Calculated properties

EAM (force field) gives the (001) surface of Co5Pt6Ni (space group Immm) (11.3 Å film) a specific surface energy of 2.55 J/m².